Simulation summary

r²SCAN+rVV10 run on glassy Te0.4As0.37Se0.23 (remark: a learned potential made the glass) finished: ρ = 5.089 g/cc, modulus of elasticity in tension = 17.5 GPa, average coordination number Z = 2.42, bond length (mean) = 2.583 Å, per-atom formation energy = 0.0604 eV/atom
DFT-r2SCAN run on glassy Al0.45Si0.35Ti0.13Ba0.07O1.7 (remark: a learned potential made the glass) finished: total dielectric constant (electronic + ionic) = 7.79
r²SCAN+rVV10 run on amorphous Si61C39 at 2.637 g/cm³ (remark: a learned potential made the glass) finished: modulus of elasticity in tension = 217 GPa, bond length (mean) = 2.031 Å, per-atom formation energy = 0.227 eV/atom, pressure (−Tr(σ)/3) = -6.0 GPa
DFT-r2SCAN run on glassy As0.33Se0.3Sb0.21Ga0.16 (remark: a learned potential made the glass) finished: total dielectric constant (electronic + ionic) = 25.0
r²SCAN with HSE06's shift run on amorphous Si68P26Al6 oxide (remark: a learned potential made the glass) finished: calculated Tauc gap = 7.74 eV, refractive index at 633 nm = 1.466
r²SCAN+rVV10 run on glassy Zr0.49Si0.35Hf0.16Ox (remark: a learned potential made the glass) finished: ρ = 5.006 g/cc, modulus of elasticity in tension = 106 GPa, average coordination number of the cations = 5.57, bond length (mean) = 2.002 Å, per-atom formation energy = -3.39 eV/atom
r²SCAN+rVV10 run on glassy Ge0.59Zr0.34Ba0.07O1.93 (remark: a learned potential made the glass) finished: ρ = 4.639 g/cc, modulus of elasticity in tension = 76.2 GPa, average coordination number of the cations = 5.24, bond length (mean) = 2.030 Å, per-atom formation energy = -2.47 eV/atom
r²SCAN+rVV10 run on glassy Al0.31Si0.25Ti0.25B0.19O1.75 (remark: a learned potential made the glass) finished: ρ = 2.798 g/cc, modulus of elasticity in tension = 84.6 GPa, average coordination number of the cations = 4.26, bond length (mean) = 1.730 Å, per-atom formation energy = -3.01 eV/atom
r²SCAN+rVV10 run on glassy Ta0.47Hf0.37Nb0.16O2.31 (remark: a learned potential made the glass) finished: ρ = 7.595 g/cc, modulus of elasticity in tension = 102 GPa, average coordination number of the cations = 5.94, bond length (mean) = 2.021 Å, per-atom formation energy = -3.23 eV/atom
r²SCAN with HSE06's shift run on glassy lanthanum aluminum oxynitride (La0.61Al0.39O1.39N0.073) (remark: a learned potential made the glass) finished: calculated Tauc gap = 4.56 eV, refractive index at 633 nm = 1.975
r²SCAN+rVV10 run on glassy Al0.48Ca0.3Si0.22O1.46 (remark: a learned potential made the glass) finished: ρ = 2.873 g/cc, modulus of elasticity in tension = 89.8 GPa, average coordination number of the cations = 4.78, bond length (mean) = 1.991 Å, per-atom formation energy = -3.23 eV/atom
r²SCAN with HSE06's shift run on amorphous Al41La30Y21Hf8 oxide (remark: a learned potential made the glass) finished: calculated Tauc gap = 5.66 eV, refractive index at 633 nm = 1.909
r²SCAN with HSE06's shift run on glassy silicon aluminum oxynitride (Si0.64Al0.36O0.642N0.785) (remark: a learned potential made the glass) finished: calculated Tauc gap = 4.79 eV, refractive index at 633 nm = 1.863
r²SCAN+rVV10 run on glassy Al0.42Si0.38Hf0.2O1.79 (remark: a learned potential made the glass) finished: ρ = 4.085 g/cc, modulus of elasticity in tension = 109 GPa, average coordination number of the cations = 4.64, bond length (mean) = 1.825 Å, per-atom formation energy = -3.20 eV/atom
DFT-r2SCAN run on amorphous Hf48Zr29Si16Al7 oxide (remark: a learned potential made the glass) finished: total dielectric constant (electronic + ionic) = 16.1
r²SCAN with HSE06's shift run on glassy Se0.45Ge0.32As0.13S0.1 (remark: a learned potential made the glass) finished: refractive index at 1550 nm = 2.791